CsCl-type ZnZr, Ga_Zn, 1 in 16; r2SCAN; ΔE_sub: -0.52 eV
Ag3BaIn4 in P4/mmm, tetragonal; PET-OMAD-S (machine-learned potential); E_f: -0.21 eV/atom
NbNiSi2 in P4/nmm, tetragonal; MACE-MPA-0 (machine-learned potential); lowest ω_opt(Γ) (< 0 if imaginary): 134.7 cm^-1
Ge2Nb2PdPt in Pmc2_1, orthorhombic; LDA; mean density of states in a window of roughly ±0.4 eV centred on EF: 0.619 states/eV per atom
Ga3Al2P2Sb3 in Cm, (010) surface, 4.1 Å film; HSE06; calculated E_gap: 2.14 eV
F5GaTi in C2/c, monoclinic, La_Ti, 1 in 4; HSE06 (remark: doubtful); calculated max. energy gap near EF: 2.342 eV
CsRb3Ba4As2Sb2 in I4mm; HSE06; calculated E_gap: 1.34 eV
In5S7 in C2/m, monoclinic, Se_S (site 3 of 4), 1 in 21; HISS; mean density of states in a window of roughly ±0.4 eV centred on EF: 0.104 states/eV per atom